Calculations on an O atom (bonded to 2 Ga and 1 Zn; 3.07 Å from the defect) at interstitial H (charge -1; as a hydroxyl; nearest metals Zn at 2.5 Å, Ga at 2.5 Å, Ga at 2.6 Å, Zn at 2.9 Å and Ga at 3.1 Å) in non-crystalline In–Ga–Zn oxide with [In]:[Ga]:[Zn] = 1:2:1 with LAK on r²SCAN geometries (remark: such values missed their lab check; a learned potential made the glass; it may ionize in a larger cell; metals trap two of the electrons, and in HSE06 such forms are almost never as stable as charge +1; includes a lasting rearrangement of the glass) yield a quadrupole coupling C_Q of ¹⁷O of 6.19 MHz. With r2SCAN, we obtain for interstitial H near the interface of pseudomorphic In0.5Ga0.5P on GaAs(001) (0.4 Å into the GaAs from interface 1, bonded to 1 P at charge +1, bonded to 1 Ga at charge -1) (remark: one site in one model; shallow levels aren't counted; its depth differs with its charge) a stable charge with the Fermi level at the VBM of GaAs of 1 e and a stable charge with the Fermi level at the CBM of GaAs of -1 e. With harmonic transition-state theory on r²SCAN+rVV10//rev-vdW-DF2, we obtain for the reaction Ti(CH3)2Cp2* → Ti(CH2)(CH3)Cp2* + H* on N/Ti-terminated TiN(100) (remark: the same calculation in rev-vdW-DF2 missed its lab check on barriers) a log10 of the forward rate constant in s⁻¹ (200 °C) of -0.4, a log10 of the forward rate constant in s⁻¹ (300 °C) of 1.6, a log10 of the forward rate constant in s⁻¹ (400 °C) of 3.1, a log10 of the backward rate constant in s⁻¹ (300 °C, per site at unit coverages) of 7.8 and a log10 of the reaction probability per collision from the gas (300 °C) of -6.6. With r²SCAN ΔSCF, we obtain for a Ga atom (with a share of the trapped electrons; neighbours O at 1.89, 1.93 and 1.93 Å; nearest metal Zn at 2.51 Å; 1.71 Å from the defect) at an O vacancy (charge 0; the missing O was bonded to 1 Ga and 3 Zn; nearest metals Zn at 1.6 Å, Ga at 1.7 Å, Zn at 2.3 Å, Zn at 2.5 Å and In at 3.2 Å) in non-crystalline In–Ga–Zn oxide with [In]:[Ga]:[Zn] = 3:2:1 (remark: not checked against measurements; a learned potential made the glass) a core-level Ga 2p binding-energy shift (relative to its element's mean in the defect-free film) of -0.74 eV.